Compound  Symmetry  System  Method  Remark  Surface energy [J/m2]
(100)-oriented Mg3Y2Co2 surface  Cmmm, no. 65  9.3 Å slab  r²SCAN  doubtful: it includes the strain energy of another functional's geometry  1.23
(100)-oriented WPt2Ni surface  I4/mmm, no. 139  3.8 Å slab  HSE  doubtful: it includes the strain energy of another functional's geometry  2.54
(100)-oriented InGa4P4Sb surface  Imm2, no. 44  6.0 Å slab  WC  doubtful: it includes the strain energy of another functional's geometry  0.76
Pb4CdS5  Immm  (001) surface, 10.3 Å film  HSE  -  0.64
(10-10)-oriented ordered Zr0.5Ti0.5N surface  P-3m1, no. 164  6.3 Å slab  GGA-PBEsol  -  2.89
(110)-oriented Ru4Pt3 surface  I4/mmm, no. 139  9.5 Å slab  BEEF-vdW  doubtful: it includes the strain energy of another functional's geometry  2.56
Co4Ni3  P63/m  (0001) surface, 4.0 Å film  HSEsol  doubtful: it includes the strain energy of another functional's geometry  1.96
La4N2O  R-3m  (11-20) surface, 3.6 Å film  HSE  doubtful: it includes the strain energy of another functional's geometry  0.50
(11-20)-oriented Au2SnSb surface  R3m, no. 160  6.2 Å slab  r²SCAN  -  0.51
VMoSi  P-62m  (10-10) surface, 5.7 Å film  HSE  doubtful: it includes the strain energy of another functional's geometry  2.72
(110)-oriented ordered Cd0.75Hg0.25Se surface  Pmn2_1, no. 31  11.3 Å slab  GGA-PBEsol  -  0.26
(110)-oriented YTi2Ru3 surface  P4/mmm, no. 123  4.4 Å slab  GGA-PBEsol  -  2.08
(0001)-oriented ScPd2In2 surface  P-3m1, no. 164  16.4 Å slab  r²SCAN  -  1.05
(11-20)-oriented LaAuSn surface  P6_3mc, no. 186  9.5 Å slab  HSE  doubtful: it includes the strain energy of another functional's geometry  1.13
(100)-oriented K2CuVSe4 surface  Fddd, no. 70  5.5 Å slab  r²SCAN  -  0.73
(11-20)-oriented SrNbO3 surface  R-3c, no. 167  11.4 Å slab  MACE-MPA-0 (machine-learned potential)  -  1.00
(11-20)-oriented VMoN2 surface  P-6m2, no. 187  5.6 Å slab  HSE  doubtful: it includes the strain energy of another functional's geometry  2.83
UBi2  P4/nmm  (100) surface, 4.4 Å film  PBEsol+SOC  not the ground state; doubtful: the cells may differ in a second way, such as a distortion that only some of them made, so their differences needn't come from the stated change  0.86
La3As2S  P-3m1  (11-20) surface, 12.8 Å film  r²SCAN  -  1.19
(100)-oriented Pd4Ag3Ga surface  I4/mmm, no. 139  8.3 Å slab  HSE  doubtful: it includes the strain energy of another functional's geometry  1.07
Sc5RuPd4  P4/mmm  (110) surface, 6.9 Å film  GGA-PBEsol  -  1.54
(100)-oriented RbKMgH4 surface  I4mm, no. 107  6.1 Å slab  HSE  -  0.34
(100)-oriented BaAl2Sn2 surface  P4/nmm, no. 129  7.6 Å slab  HSE  doubtful: it includes the strain energy of another functional's geometry  0.46
(010)-oriented ScNb2B4 surface  Immm, no. 71  8.4 Å slab  HISS  doubtful: it includes the strain energy of another functional's geometry  4.26
MgLaPd4In2  R-3m  (11-20) surface, 4.5 Å film  GGA-PBEsol  -  1.05
(110)-oriented PtPd5Ag4 surface  P4/mmm, no. 123  3.9 Å slab  HSE12s  doubtful: it includes the strain energy of another functional's geometry  1.22
(0001)-oriented MgNiO3 surface  R-3, no. 148  9.0 Å slab  DFT-LDA  doubtful: it includes the strain energy of another functional's geometry  1.02
Sc4AgZn  P4/mmm  (101) surface, 9.4 Å film  PET-MAD-S 1.6 (machine-learned potential)  -  1.58
(010)-oriented Sr2Ni2As2N surface  C2/m, no. 12  4.0 Å slab  HSE  doubtful: it includes the strain energy of another functional's geometry  0.85
(11-20)-oriented InAl3As2Sb2 surface  P3m1, no. 156  4.2 Å slab  MACE-MPA-0 (machine-learned potential)  -  0.38
AgCoF4  Cmmm  (010) surface, 7.2 Å film  GGA-PBEsol  not the ground state  0.16
(010)-oriented AgCuNiSn surface  Ama2, no. 40  8.9 Å slab  r2SCAN+rVV10  -  1.12